DFT results

## the reaction Ir(cyclo[CCH2CH2CHCHCH2CH2CH])(Cp)* → Ir(Cp)* + cyclo[CCH2CH2CHCHCH2CH2CH]* on Ir(100)
r2SCAN+rVV10//rev-vdW-DF2 results
remark: this method puts whole depositions too far uphill; an adsorbate's ring lies on the surface, and has nearly left its metal
reaction energy (each species adsorbed separately): -0.36 eV